First-principles data

[SevenNet-l3i5 (machine-learned potential)] LaYCu₂O₄ (P-3m1): elastic constant C44 = 11.44 GPa, Poisson's ratio (Hill average) = 0.385, longitudinal speed of sound in a polycrystal = 5.294 km/s, transverse speed of sound in a polycrystal = 2.291 km/s, elastic Debye temperature = 299.2 K
[MACE-MPA-0 (machine-learned potential)] Sr₃BiO₆ (R-3): elastic constant C44 = 30.10 GPa, Poisson's ratio (Hill average) = 0.283, longitudinal speed of sound in a polycrystal = 4.584 km/s, transverse speed of sound in a polycrystal = 2.519 km/s, elastic Debye temperature = 323.4 K
[PET-MAD-S 1.6 (machine-learned potential)] TaSiC₂ (P3m1): elastic constant C44 = 77.39 GPa, Poisson's ratio (Hill average) = 0.297, longitudinal speed of sound in a polycrystal = 6.526 km/s, transverse speed of sound in a polycrystal = 3.505 km/s, elastic Debye temperature = 505.4 K
[PET-OMat-S (machine-learned potential)] Mg₃Zn₃Se₅Te (P3m1): elastic constant C44 = 16.57 GPa, Poisson's ratio (Hill average) = 0.320, longitudinal speed of sound in a polycrystal = 4.161 km/s, transverse speed of sound in a polycrystal = 2.141 km/s, elastic Debye temperature = 240.1 K